Calculated properties

GaAs (F-43m), substitutional Mn on the Ga site at the Ga-core vacancy-type Frank partial, Burgers vector 1/3⟨111⟩, line along ⟨110⟩, fault plane (111), lowest core structure found, one defect per 16.0 Å of line; HSE06 on r²SCAN geometries (remark: not checked against measurements); thermodynamically stable defect charge state at the core, midgap Fermi level -1 e; thermodynamically stable defect charge state in bulk, midgap Fermi level -1 e; 0/-1 charge-state transition energy in the bulk crystal, away from the dislocation, referenced to the bulk valence band edge 0.09 eV
2H-AlN, Zr–Zr complex (ZrAl–ZrAl), charge +1, spin 1/2, about Cs symmetry, nucleus: Al with 4 N at 1.86 to 1.91 Å, 3.11 Å from the atom with the most spin; DD-PBE0 on HSE06 geometries (remark: the isotropic part lacks core polarization); isotropic hyperfine parameter a for ²⁷Al -5.35 MHz; ²⁷Al anisotropic hyperfine constant b (A∥ = a + 2b) 2.98 MHz
wurtzite GaN, Al–vacancy complex (AlGa–VN), net spin 0 μB at charge +3 and 1 μB at charge +2; HISS + one-dimensional multiphonon theory with HSE06 coupling (remark: one charge is never the lowest (negative U); the pair isn't bound at some charges; from an extrapolated curve; other routes probably dominate; such values missed their lab check badly, and real capture can be far faster); electron capture cross section by direct multiphonon emission at 300 K for the defect in charge state +3 1.4e-22 cm²
non-crystalline In-Zn oxide of metal composition In:Zn = 5:1, In atom (bonded to 6 O; 3.64 Å from the defect) at an O vacancy holding one H (charge -1; as H on metal; the missing O was bonded to 3 In; nearest metals In at 1.7 Å, In at 1.9 Å, In at 2.3 Å, Zn at 3.0 Å and In at 3.8 Å); HSE06 on r²SCAN geometries (remark: such values missed their lab check, which had only other elements; a learned potential made the glass; it may ionize in a larger cell; metals trap two of the electrons, and in HSE06 such forms are almost never as stable as charge +1); quadrupole coupling constant C_Q of ¹¹⁵In 131 MHz
monoclinic ZrO2, Ru-for-Zr substitution (RuZr), charge -3, spin 1/2, about C1 symmetry, nucleus: Ru with 4 O at 1.98 to 2.13 Å and 2 Zr at 2.68 to 2.79 Å, part of the defect and with the most spin; DD-PBE0 on HSE06 geometries (remark: transition-metal guests' couplings missed their lab check; this charge is never the stable one; the orbital term is left out, and may be large); one third of the trace of the ¹⁰¹Ru hyperfine tensor 42.5 MHz; ¹⁰¹Ru uniaxial hyperfine parameter (A∥ − A_iso)/2 33.1 MHz
Cl-atom loss on electron ionization of gaseous SnCl3(O2CH) (products: SnCl2(O2CH)⁺ + Cl + 2 e⁻); CCSD(T)//ωB97X-D3(BJ) (remark: not checked against measurements); thermodynamic energy threshold E_thr at 0 K 11.41 eV
activated complex for oxygen diffusion into the (010) face of NiSi terminated by nickel and silicon, axes b < a < c, the most weakly bound atom of an adsorbed layer of 5.2 O atoms/nm² (3 per cell), with the others left on the surface, between its most stable site on the surface and that up to 2.15 Å deep; rev-vdW-DF2; max. host atom displacement (combined effect of all O in the cell) 1.22 Å; host deformation energy E_def (per cell, all O atoms combined) 1.98 eV
SiO2(101) (α-cristobalite, single SiOH: 4.9 nm⁻²), C atom (in C4H12NO3Si; bonded to 3 H and C; one of 2 alike) of the adsorbed product of the step O-SiH2(NEt2)* + O3 → O-SiH(NEt2)(OOOH)* (earlier: SiH2(NEt2)2 binds at O-H and loses NEt2 as HNEt2), coverage 0.61 per nm²; r²SCAN ΔSCF on r²SCAN+rVV10 geometries (remark: its lab check passed, but had no case like this; the product may have lower forms); C 1s binding energy (referenced to the vacuum level of the adsorbate-free surface, calibrated to one measured line) 290.23 eV
Ru2Al3 (I4/mmm), Sn diffusion via vacancies, on Al's site, paired with a vacancy of Al; RPBE on r²SCAN geometries (remark: not checked against measurements; an upper bound; activation energies built on it missed their lab check); in-plane migration barrier, (001) plane 1.48 eV; upper bound on the migration barrier for three-dimensional diffusion 3.61 eV; highest saddle-point energy for solute jumps, relative to the most stable solute–vacancy pair 0.98 eV
amorphous HfO2 with 6.7 OH per nm², band of the O-H stretch of weakly hydrogen-bonded OH bonded to two Hf (the lower in wavenumber of 2 such; one mode per cell) at the reacting site after the step O-H* + HfCl4 → O-HfCl3* + HCl, 1.2 nm² cell; PBEsol (remark: such values missed their lab check in r2SCAN+rVV10; one small patch, and a learned potential made the glass; the product may have lower forms); harmonic wavenumber 3471 1/cm
non-crystalline Ga-Zn oxide of metal composition Ga:Zn = 1:2, Zn atom (bonded to 4 O; to 5 O without the defect; 2.16 Å from the defect) at an O vacancy (charge 0; the missing O was bonded to 1 Ga and 3 Zn; nearest metals Zn at 1.5 Å, Ga at 1.7 Å, Zn at 2.2 Å, Zn at 2.2 Å and Zn at 3.3 Å); r2SCAN (remark: not checked against measurements; a learned potential made the glass; with the core hole its sign may differ); Zn 1s binding energy shift in the initial-state approximation, relative to the Zn mean in the pristine film 0.39 eV; Zn 1s binding energy shift in the initial-state approximation, relative to the same atom without the defect 0.42 eV
rutile TiO2 (P42/mnm), Al on Ti's site next to a vacancy of O, charge +1; r2SCAN (remark: such values missed their lab check); O 1s core-electron binding energy shift ΔCEBE referenced to defect-free bulk (initial-state model, mean of 4 atoms at a distance of 2.0 Å from the defect centre) -0.21 eV; initial-state O 1s core-level binding energy shift relative to the pristine crystal for an atom 2.9 Å from the defect center -0.06 eV; initial-state O 1s core-level binding energy shift relative to the pristine crystal for an atom 3.2 Å from the defect center 0.07 eV; O 1s core-electron binding energy shift ΔCEBE referenced to defect-free bulk (initial-state model, mean of 4 atoms at a distance of 3.4 Å from the defect centre) 0.06 eV; initial-state O 1s core-level binding energy shift relative to the pristine crystal for an atom 3.5 Å from the defect center 0.00 eV; O 1s core-electron binding energy shift ΔCEBE referenced to defect-free bulk (initial-state model, mean of 2 atoms at a distance of 4.8 Å from the defect centre) 0.44 eV
gas-phase protolysis Ni(CH2CHCH2)Cp + CH3CH(CH3)OH → Ni(CH3CH(CH3)O)Cp + CH3CHCH2; ωB97X-D3(BJ); triplet-path activation entropy from the free reactants (298 K, 1 bar) -158.8 J/(mol K); zero-point energy contribution to the activation enthalpy relative to the separated reactants on the triplet pathway -12.8 kJ mol⁻¹
4H-SiC, Ru interstitial (Ru_i), net spin 0 μB at charge +2 and 1 μB at charge +1; HISS (remark: such barriers missed their lab check, and real ones can be far lower); Marcus activation energy for electron capture by the defect in charge state +2 0.40 eV; classical hole trapping barrier from configuration-coordinate potential energy curves, defect charge +1 before capture 1.44 eV; activation barrier for capture of a hole at charge +1, Marcus model 2.17 eV
zincblende AlAs (F-43m), Sn_i migration, path: the lowest for long-range travel, charge +2; r2SCAN (remark: a rival form or path lies close; not checked against measurements); migration barrier at a hydrostatic volumetric strain of -1.5% 0.951 eV; migration barrier at a hydrostatic volumetric strain of +1.5% 0.950 eV; migration energy at -2% biaxial strain in the (001) plane for the most favorable orientation 0.841 eV; migration energy at +2% biaxial strain in the (001) plane for the most favorable orientation 0.892 eV; E_m under [110] uniaxial stress at -1% strain (most favourable orientation) 0.906 eV; E_m under [110] uniaxial stress at +1% strain (most favourable orientation) 0.884 eV
ZrSiO4 (I41/amd), F–Y complex (FO–YZr), charge 0; r2SCAN (remark: such values missed their lab check); mean O 1s BE shift vs. defect-free bulk in the initial-state approximation (2 atoms 3.3 Å from the defect centre, higher-valued of 2 groups at this distance) 0.15 eV; initial-state ΔE_B(O 1s) w.r.t. perfect crystal (avg. of 2 atoms at r = 3.5 Å from defect center, lower-valued of 2 site types at this r) 0.29 eV; initial-state chemical shift of the oxygen 1s binding energy, referenced to the perfect lattice, for the atom with the higher value of 2 distinct kinds lying 3.5 Å from the centre of the defect 0.40 eV
amorphous InGaZnO_x (In/Ga/Zn molar ratio 2/1/1), O atom (bonded to 2 Ga and 1 Zn; 2.93 Å from the defect) at an O vacancy with one H 2.3 Å away (charge -1; as H on metal; the missing O was bonded to 1 In, 1 Ga and 1 Zn; the metals nearest to the vacant site are Ga at 1.6 Å, In at 1.8 Å, Zn at 2.6 Å, Zn at 2.9 Å and Ga at 3.4 Å); HSE06 on r²SCAN geometries (remark: such values missed their lab check; a learned potential made the glass; metals trap two of the electrons, and in HSE06 such forms are almost never as stable as charge +1); ¹⁷O C_Q 5.02 MHz
α-Al2O3 (R-3c), C on O's site next to Ge on Al's site, charge +1, spin 1, about C1 symmetry, nucleus: Al with 5 O at 1.82 to 2.04 Å and 1 C at 2.11 Å, 2.11 Å from the atom with the most spin; HSE06 (remark: the isotropic part lacks core polarization); smallest-magnitude principal value of the ²⁷Al hyperfine tensor 11.7 MHz; intermediate-magnitude principal value of the ²⁷Al hyperfine tensor 11.9 MHz; largest-magnitude principal value of the ²⁷Al hyperfine tensor 24.8 MHz
polar Pca2_1 Hf0.5Zr0.5O2(001) slab between the (110) faces of two molybdenum electrodes shorted together, 8 cation planes thick, ordered alloy, bcc Mo strained to fit the film, abrupt single-domain model, polarization counted from cubic fluorite, polarized from bottom to top, with one added O atom between cation planes 2 and 3 from the bottom, one per 79 Å², neutral cell; r²SCAN+rVV10 (remark: not checked against measurements); formation energy of the inserted oxygen atom relative to O2 at 0 K, uncorrected 1.34 eV; defect-induced Bader electron gain of the bottom electrode's own atoms -0.16; net electrons gained by the top electrode's host atoms from the defect (QTAIM) 0.01; Bader charge of the added O -0.74 e
gas-phase reaction SiH2I2 + (CH3)3CNH2 → SiH2INHC(CH3)3 + HI; ωB97X-D3(BJ); reacting Si-I bond length in reactant 1 2.41 Å; Si-I Mayer BO (reacting bond, reactant 1) 1.18; q_Hirshfeld(Si) in the first reactant 0.24 e; R_H–N (reacting bond in reactant 2) 1.02 Å; H–N Mayer bond order in the second reactant (reacting bond) 0.99
an O vacancy near the interface of SiO2 on Si(111), 2.4 Å into the amorphous SiO2 from interface 1, at a site bonded to 2 Si; HISS (remark: one site in one model; a metastable level in HSE06; the carrier is trapped on other atoms nearby; its rebonding leaves an atom further out short of a bond; the same calculation in HSE06 missed its lab check); Fermi energy relative to the Si VBM at which charge states +2 and +1 are equally stable 0.08 eV
decomposition of SiFN(CH3)2* into SiN(CH3)2* and F* over the Mo/Si-terminated (110) facet of MoSi2 in its tetragonal phase; optB88-vdW//rev-vdW-DF2 (remark: not checked against measurements); reaction energy for separately adsorbed reactants and products 0.52 eV
thermal ALD of Co on Co(0001) from CoCl2, then HCOOH, doses: 10 Pa for 2 s then 100 Pa for 10 s, with 5 s purges; a mean-field microkinetic model on optB88-vdW//rev-vdW-DF2 (worse than guessing on published processes) (remark: this model missed its lab check; growth may be false or begin too cold, as the functionals may put it too far downhill; no growth of Co, with solid CoCl2 favoured); net growth per cycle (GPC) of Co at 100 °C 0.00 atoms/nm²; net growth per cycle (GPC) of Co at 200 °C 0.0069 atoms/nm²
N-vacancy defect near the interface between Al2O3 and GaN(0001), 1.5 Å into the GaN from interface 1, the Ga face, (0001), of GaN against Al2O3; r2SCAN (remark: one site in one model; the defect moves or rebonds away from this site; includes a wider rearrangement of the stack; the same calculation in HSE06 missed its lab check); thermodynamic charge-state transition energy (+3/+1) from the valence band top of GaN 1.09 eV